Computed values

## K2ZnAc2S5 in P3m1
r2SCAN+rVV10 results
ΔEf: -1.86 eV per atom

## cubic Cs2 F6 Pd1 Zn1 in Fm3̄m
r2SCAN+rVV10 results
ΔEf: -2.49 eV per atom